Q: What does rev-vdW-DF2 give for the band of the bend of CH bonded to two C and Ru (mixed with the Si-O stretch of OH bonded to Ru and Si; the 5th highest in wavenumber of 5 such; 7 modes per cell) at the reacting site after the step O-H* + RuCp2 → O-Ru(C5H5)* + CpH on α-cristobalite SiO2(101) with 4.9 single silanols per nm² (1.6 nm² cell) (remark: such values missed their lab check in r2SCAN+rVV10; the product may have lower forms)?
A: The intensity-weighted ⟨ν̃_harm⟩ is 824 cm⁻¹.

Task: estimate the rev-vdW-DF2 result for the band of the bend of GeH bonded to Cl and two Si (the higher in wavenumber of 2 such; one mode per cell) at the reacting site before the step Cl* + H* → HCl(g) (with one atom from each of two neighbouring top atoms that aren't dimerised (GeH-Cl and GeH-H); each site atom also has an outer H) on otherwise H-terminated Si(001)-2×1 (2.4 nm² surface cell).
Answer: band position (harmonic approximation) 666 cm⁻¹

Task: estimate the PBEsol at r2SCAN's lattice result for the complex formed by a C dopant on a Si site and a C dopant on a N site in beta-Si₃N₄ (charge -1, Cs symmetry, local vibrational mode: the only one found about its light atoms, shared by the defect's C and C) (remark: further local modes may be missing).
Answer: harmonic wavenumber ν̃ 1466 cm⁻¹

Q: What does r2SCAN+rVV10 give for the band of the skeletal bend at Hf bonded to F and six O (mixed with the W-O stretch of O bonded to three Hf and W; the highest in wavenumber of 4 such; one mode per cell) at the reacting site after the step O-H* + WF6 → O-WF5* + HF on hydroxylated monoclinic HfO2(-111), with 2.3 terminal OH and 2.3 bridging OH per nm² (1.3 nm² cell) (remark: such values missed their lab check in r2SCAN+rVV10; the product may have lower forms)?
A: The band position (harmonic approximation) is 621 cm⁻¹ and the harmonic vibrational frequency upon H-to-D isotopic substitution is 621 cm⁻¹.